Computed values

Ba2Ca2SiGeS8 (Pm, #6) was studied in r2SCAN meta-GGA, where its mean distance from Ge to its 4 nearest neighbours equals 2.201 Å and its mean distance from Si to its 4 nearest neighbours equals 2.123 Å.
Within HSE06 hybrid DFT, K3RbGe2As4 (Cm, #8) is found to have a mean distance from Ge to its 4 nearest neighbours of 2.460 Å.
Zn4SiGe3N8 (P1, #1) was studied in r2SCAN meta-GGA, where its mean distance from Ge to its 4 nearest neighbours equals 1.857 Å.
Within r2SCAN meta-GGA, Pt2Si3Ge (Pm) is found to have a mean distance from Ge to its 4 nearest neighbours of 2.525 Å and a mean distance from Si to its 4 nearest neighbours of 2.443 Å.
Sn4SiGe3 (Cm, #8) was studied in r2SCAN meta-GGA, where its mean distance from Ge to its 4 nearest neighbours equals 2.598 Å and its mean distance from Si to its 4 nearest neighbours equals 2.571 Å.
Within r2SCAN meta-GGA, Pt2SiGe3 (Pm, #6) is found to have a mean distance from Ge to its 4 nearest neighbours of 2.529 Å and a mean distance from Si to its 4 nearest neighbours of 2.440 Å.
Within r2SCAN meta-GGA, Sn2Si5Ge (Pm, #6) is found to have a mean distance from Ge to its 4 nearest neighbours of 2.456 Å and a mean distance from Si to its 4 nearest neighbours of 2.481 Å.
GeO2 (C2/c, #15) was studied in r2SCAN meta-GGA, where its mean distance from Ge to its 4 nearest neighbours equals 1.740 Å.
Within HSE06 hybrid DFT, Ba4SiGeO8 (Pmn21, #31) is found to have a mean distance from Ge to its 4 nearest neighbours of 1.752 Å.
SnSiGe3O9 (C2, #5) was studied in r2SCAN meta-GGA, where its mean distance from Ge to its 4 nearest neighbours equals 1.755 Å and its mean distance from Si to its 4 nearest neighbours equals 1.761 Å.
Within r2SCAN meta-GGA, CuGe2As3 (Cc) is found to have a mean distance from Ge to its 4 nearest neighbours of 2.466 Å.
Within r2SCAN meta-GGA, Si6GeCSn4 (C2) is found to have a mean distance from Ge to its 4 nearest neighbours of 2.587 Å and a mean distance from C to its 4 nearest neighbours of 2.129 Å.
Li4Sr3Ge2N6 (C2/m, #12) was studied in HSE06 hybrid DFT, where its mean distance from Ge to its 4 nearest neighbours equals 1.897 Å.
Within HSE06 hybrid DFT, Zn3SiGe2P6 (C2) is found to have a mean distance from Ge to its 4 nearest neighbours of 2.355 Å and a mean distance from Si to its 4 nearest neighbours of 2.277 Å.
SnSi4GeC4 (Cm, #8) was studied in r2SCAN meta-GGA, where its mean distance from Ge to its 4 nearest neighbours equals 2.310 Å and its mean distance from C to its 4 nearest neighbours equals 1.989 Å.
SnGe3S8 (C2) was studied in r2SCAN meta-GGA, where its mean distance from Ge to its 4 nearest neighbours equals 2.227 Å and its mean distance from Sn to its 4 nearest neighbours equals 2.415 Å.
Si5C3SnGe (Cm, #8) was studied in DFT (PBEsol), where its mean distance from Ge to its 4 nearest neighbours equals 2.510 Å and its mean distance from Sn to its 4 nearest neighbours equals 2.696 Å.